DFT results

Compound; Space group; System; Theory; Remark; Result
Mo3Ru3AgAl; Pmm2, #25; -; DFT-r2SCAN; -; "electronic density of states near the Fermi level (within about 0.2 eV) 0.906 states/eV per atom; Voigt–Reuss–Hill shear modulus 65.08 GPa; Young's modulus (Voigt–Reuss–Hill average) 178.5 GPa; ν (Hill average) 0.371; vL (polycrystal) 5.599 km/s; speed of sound (shear waves, polycrystal) 2.536 km/s"
NbSnSe4; -; 2D form, in-plane strain: +1%, biaxial; DFT-PBEsol; -; "electronic density of states near the Fermi level (within about 0.2 eV) 0.450 states/eV per atom; strain energy 1.674 meV atom⁻¹; average in-plane stress (tensile positive) 0.701 N/m"
Mo3Co2NiSi3; P3m1, #156; under uniaxial strain of -1% in the [1-100] direction; WC; -; electronic density of states near the Fermi level (within about 0.2 eV) 0.601 states/eV per atom
NbSi3C2Ge2; P-4m2, #115; -; OFR2; doubtful; electronic density of states near the Fermi level (within about 0.2 eV) 0.357 states/eV per atom